First-principles data

Crystal & Symmetry & Case & Method & Result & measured \\
\hline
BaO$_{6}$Br$_{2}$ & #15 & - & PBEsol & modulus of rigidity (Hill average) 14.23 GPa; Hill-averaged Young's modulus 34.93 GPa; Hill-averaged Poisson ratio 0.227; speed of sound (longitudinal, polycrystalline) 3.149 km s⁻¹; polycrystalline shear wave velocity 1.871 km s⁻¹ & - \\
Ti$_{3}$Te$_{4}$ & #148 & - & PBEsol & modulus of rigidity (Hill average) 9.66 GPa; Hill-averaged Young's modulus 26.37 GPa; stiffness matrix element C11 47.95 GPa; stiffness matrix element C12 18.54 GPa; stiffness matrix element C13 29.14 GPa; stiffness matrix element C33 45.61 GPa & - \\
Sr2ErPt4Si3 & P-4m2 & - & PET-OMat-S (machine-learned potential) & modulus of rigidity (Hill average) 26.22 GPa; Hill-averaged Young's modulus 72.36 GPa; stiffness matrix element C11 129.1 GPa; stiffness matrix element C12 67.64 GPa; stiffness matrix element C13 97.15 GPa; stiffness matrix element C33 142.7 GPa & - \\
Cu$_{6}$Pd$_{2}$Pt & #12 & - & EAM (force field) & modulus of rigidity (Hill average) 38.99 GPa; Hill-averaged Young's modulus 106.1 GPa; Hill-averaged Poisson ratio 0.360; speed of sound (longitudinal, polycrystalline) 3.928 km s⁻¹; polycrystalline shear wave velocity 1.836 km s⁻¹; Debye temperature derived from elastic moduli 264.5 K & - \\
Ti2Cr6C4AsP3 & Cm & - & SevenNet-0 (machine-learned potential) & modulus of rigidity (Hill average) 56.26 GPa; Hill-averaged Young's modulus 152.8 GPa; Hill-averaged Poisson ratio 0.358; speed of sound (longitudinal, polycrystalline) 6.663 km s⁻¹; polycrystalline shear wave velocity 3.137 km s⁻¹; Debye temperature derived from elastic moduli 468.1 K & - \\
Ag$_{3}$Gd$_{3}$Si$_{2}$Ge & #189 & - & PET-OMat-S (machine-learned potential) & modulus of rigidity (Hill average) 41.68 GPa; Hill-averaged Young's modulus 106.0 GPa; stiffness matrix element C11 119.1 GPa; stiffness matrix element C12 40.43 GPa; stiffness matrix element C13 64.64 GPa; stiffness matrix element C33 122.0 GPa & - \\
NaLiZnSe2 & P3m1 & - & SevenNet-0+D3(BJ) (machine-learned potential) & modulus of rigidity (Hill average) 17.37 GPa; Hill-averaged Young's modulus 44.83 GPa; stiffness matrix element C11 68.05 GPa; stiffness matrix element C12 30.49 GPa; stiffness matrix element C13 21.41 GPa; stiffness matrix element C33 46.88 GPa & - \\
UPdCu4 & F-43m & - & r2SCAN & modulus of rigidity (Hill average) 69.10 GPa; Hill-averaged Young's modulus 181.8 GPa; stiffness matrix element C11 251.6 GPa; stiffness matrix element C12 120.2 GPa; stiffness matrix element C44 71.47 GPa & - \\
BeZn3S3Se & P3m1 & - & PET-OMAD-S (machine-learned potential) & modulus of rigidity (Hill average) 36.58 GPa; Hill-averaged Young's modulus 94.54 GPa; stiffness matrix element C11 126.2 GPa; stiffness matrix element C12 55.00 GPa; stiffness matrix element C13 41.69 GPa; stiffness matrix element C33 153.8 GPa & - \\
TaZrCrC$_{3}$ & #44 & - & SevenNet-0 (machine-learned potential) & modulus of rigidity (Hill average) 118.3 GPa; Hill-averaged Young's modulus 306.1 GPa; Hill-averaged Poisson ratio 0.293; speed of sound (longitudinal, polycrystalline) 6.741 km s⁻¹; polycrystalline shear wave velocity 3.646 km s⁻¹; Debye temperature derived from elastic moduli 541.5 K & - \\
CuPtCo$_{2}$ & #99 & - & EAM (force field) & modulus of rigidity (Hill average) 53.42 GPa; Hill-averaged Young's modulus 145.3 GPa; stiffness matrix element C11 260.8 GPa; stiffness matrix element C12 108.9 GPa; stiffness matrix element C13 155.7 GPa; stiffness matrix element C33 195.8 GPa & - \\
InAl3P2Sb2 & Cmm2 & - & MACE-MPA-0 (machine-learned potential) & modulus of rigidity (Hill average) 29.72 GPa; Hill-averaged Young's modulus 77.39 GPa; Hill-averaged Poisson ratio 0.302; hardness (Vickers, empirical estimate) 4.488 GPa; speed of sound (longitudinal, polycrystalline) 5.131 km s⁻¹; polycrystalline shear wave velocity 2.733 km s⁻¹ & - \\
CO2 & P42/mnm & - & r2SCAN+D3(BJ) & modulus of rigidity (Hill average) 4.68 GPa; Hill-averaged Young's modulus 12.03 GPa; stiffness matrix element C11 10.72 GPa; stiffness matrix element C12 7.89 GPa; stiffness matrix element C13 8.26 GPa & CO2 (solid, Pa-3): Young's modulus 13.12 GPa (80 K) \\
AgPt$_{3}$Si$_{6}$ & #166 & - & MACE-MPA-0 (machine-learned potential) & modulus of rigidity (Hill average) 14.83 GPa; Hill-averaged Young's modulus 42.64 GPa; stiffness matrix element C11 134.6 GPa; stiffness matrix element C12 104.5 GPa; stiffness matrix element C13 88.52 GPa; stiffness matrix element C33 196.3 GPa & - \\
Ga$_{2}$MnV$_{3}$C$_{2}$ & #187 & - & PET-OMat-S (machine-learned potential) & modulus of rigidity (Hill average) 109.7 GPa; Hill-averaged Young's modulus 267.4 GPa; max. Γ phonon freq. (computed cell) 680.4 cm-1; energy relative to the ordered P3m1 structure 0.525 meV/atom; Hill-averaged Poisson ratio 0.219; speed of sound (longitudinal, polycrystalline) 6.829 km s⁻¹ & - \\
PtLuLiGe & #216 & fixed LiLuNiGe cell & PBEsol & modulus of rigidity (Hill average) 74.01 GPa; Hill-averaged Young's modulus 196.6 GPa; stiffness matrix element C11 246.5 GPa; stiffness matrix element C12 163.2 GPa; stiffness matrix element C44 108.8 GPa & - \\